{"formula": "Mg4ZrAu5", "sg": "P4/mmm, tetragonal", "xc": "r2SCAN meta-GGA", "mean Bader charge on magnesium atoms [e]": 1.62, "mean Bader charge on zirconium atoms [e]": 1.57, "mean Bader charge on gold atoms [e]": -1.61}